Computed values

| compound | space group | functional | remark | result |
|---|---|---|---|---|
| In2Ga2STe3 | P3m1 | PET-OMAD-S (machine-learned potential) | doubtful: it includes the strain energy of another functional's geometry | formation energy -0.32 eV per atom |
| Ni₂AuAl | P4/mmm | SevenNet-0 (machine-learned potential) | - | volume 13.1 Å³ per atom |